Within optB88-vdW//rev-vdW-DF2, SiI3CH2CHCH2* decomposition to CH2CHCH2* + SiI3* on an Ni-terminated δ-Ni2Si(100) slab with axes labelled so that b < a < c (remark: not checked against measurements) is found to have a ΔE of reaction with adsorbates at infinite separation of -1.09 eV.
Within r2SCAN+rVV10, the reaction Hf(NMe2)4 → C8H23HfN4* + H* (by C-H scission; Hf(NMe2)4 = tetrakis(dimethylamido)hafnium) at a full inhibitor layer of acetylacetone (enol) (bound by Hacac → C5H7O2* + ½ H2; 3.3 per nm²) on clean (110) facet of Mo (1.54 nm² cell) (remark: not checked against measurements; a product has no bond to the surface, and might desorb) is found to have a ΔE, separated reactants → adsorbed products of 0.35 eV.
Within optB88-vdW//rev-vdW-DF2, the NH3* + I* → NH2* + HI* step on the (100) surface of CoSi with mixed Co/Si termination (remark: not checked against measurements) is found to have a ΔE of reaction with adsorbates at infinite separation of 1.10 eV.
Within r2SCAN+rVV10//rev-vdW-DF2, the step in which adsorbed Al(CH3)2ClF and adsorbed TaF4 react to give adsorbed Ta(CH3)F4 and adsorbed Al(CH3)ClF on Al-terminated Al3Ta(110) (remark: this method puts whole depositions too far uphill) is found to have a ΔE of reaction with adsorbates at infinite separation of -0.30 eV.